We ran PBE0-D3(BJ) on the gas-phase reaction SiCl2(NH2)2 → SiCl(NH2)2 + Cl and found that its Si-L bond length in the reactant (L = leaving ligand, bound through Cl) is 2.057 angstrom, its summed Wiberg-Mayer bond order to the departing ligand is 0.84, its relaxed force constant (1/compliance constant) of the scissile bond is 266 N/m, its sum of Bader atomic charges over the leaving ligand in the reactant is -0.78 e and its D_e to unrelaxed fragments is 480 kJ/mol.